Simulation summary

AlH2(CH3) adsorbed on Al-terminated RuAl(100); r2SCAN+rVV10//rev-vdW-DF2 (remark: the same calculation in rev-vdW-DF2 missed its lab check); adsorption energy E_ads (negative = bound) -2.67 eV; E_f [reference phases: Al(s), CH4(g), H2(g)] -0.92 eV
rutile polymorph of TiO2, (110) film at +2% biaxial strain, space group Ima2, the ideal rutile cell's axes a ≤ b; GGA-PBEsol (remark: the same calculation in PBEsol on the r2SCAN+rVV10 structure missed its lab check); aa component of the electronic dielectric tensor 6.97; clamped-ion permittivity along the b axis 6.97; high-frequency dielectric constant along c 8.46
180° domain wall on (010) in polar orthorhombic (Pca21) HfO2, Pbca-like wall (tetragonal pattern reversed, polar layers in register), +2% biaxial strain across the polar axis; r²SCAN (remark: not checked against measurements); DW energy 27.7 mJ/m²; coherent domain-wall motion barrier per step, with O kept in its cation tetrahedron 663.7 mJ/m²; ΔP across the domain wall with O confined to its cation tetrahedron 87.5 μC cm⁻²
SiF2 adspecies on the Si termination of Mo3Si(110); rev-vdW-DF2; minimum bond length from adsorbed-species silicon to surface molybdenum 2.43 Å; nearest-neighbor distance from adsorbate Si to surface Si 2.50 Å; F–Si bond length in the adsorbate 1.62 Å
Ga-doped, O-deficient anatase TiO2 (2 Ga_Ti + 1 V_O in 12 f.u.), most stable of the configurations tested, unstressed C2/m structure; GGA-PBEsol (remark: not checked against measurements); computed VBM–CBM gap 2.61 eV
clean Si(001) 2×1, reaction SbCl3(g) → SbCl2* + Cl* (dissociative adsorption; the two halves go to the two atoms of one dimer) at whichever two nearby dimer atoms give the lowest path (bare Si and bare Si), 2.36 nm² supercell; r2SCAN+rVV10 (remark: this method missed its lab check on barriers; no saddle was found; the barrier from the intact adsorbed state is unknown); E_act, measured from the start of the reaction coordinate 0.00 eV
rock salt Al0.67Sc0.33N with Y on 12.5% of the cation sites, stress-free, one quasi-random Al26Sc16Y6N48 cell; HSE06 on r2SCAN+rVV10 geometries (remark: not checked against measurements); VBO vs. wurtzite phase, anion-site alignment 1.10 eV; ΔE_c relative to wurtzite (anion-aligned) -1.16 eV
dissociation step *W(CH3)3(CH) → *W(CH3)3 + *CH on the (110) facet of W; harmonic transition-state theory on optB88-vdW//rev-vdW-DF2 (remark: the same calculation in rev-vdW-DF2 missed its lab check on barriers); log10 k_f(200 °C) in s⁻¹ 6.3; log10 k_f(300 °C) in s⁻¹ 7.4; log10 k_f(400 °C) in s⁻¹ 8.1; log10 of the reverse rate constant in s⁻¹ at 300 °C, per site at unit coverages 4.6